Simulation summary

HSE predicts that substitutional Be on the Zr site in monoclinic ZrO2 (net spin 0 μB at charge 0 and 1 μB at charge -1, in a metastable form at charge 0) (remark: it has rearranged away from the named sites; the same atoms are lower as another defect; one charge is never the lowest (negative U); the host also self-traps holes; from an extrapolated curve; such barriers missed their lab check, and real ones can be far lower) has a Marcus barrier for valence-band hole capture by the -1 charge state of 0.32 eV.
rev-vdW-DF2 predicts that OH on Se's site in free-standing monolayer SnSe (puckered) (remark: a carrier spreads over the cell; not checked against measurements) has a formation energy when neutral (from O2 gas, H2 gas and solid Se) of -0.97 eV.